Calculated properties

Task: estimate the r2SCAN meta-GGA result for half-Heusler NiErSb.
Answer: electron Frohlich coupling 0.211, electron polaron binding 5.1 meV, hole Frohlich coupling 0.127, hole polaron binding 3.0 meV, hole polaron mass 0.33 m_e and mean longitudinal polar phonon 24 meV